formula; case; method; remark; initial-state chemical shift of the Ga 1s binding energy from its mean in the defect-free film [eV]; initial-state Ga 1s core-level binding energy shift relative to the same atom in the defect-free structure [eV]
amorphous InGaZnO4 of low density (5.53 g/cm³); "Ga atom (bonded to 5 O; 3.92 Å from the defect) at an O vacancy holding two H (charge +2; as one H on metal and a hydroxyl; the missing O was bonded to 3 In and 1 Ga; nearest metals Ga at 1.9 Å, In at 2.3 Å, In at 2.4 Å, In at 2.6 Å and In at 3.5 Å)"; DFT (r2SCAN); "not checked against measurements; a learned potential made the glass; includes a lasting rearrangement of the glass; without the cell's charged background, about 0.2 eV higher per unit of positive charge; with the core hole its sign may differ"; 0.08; 0.00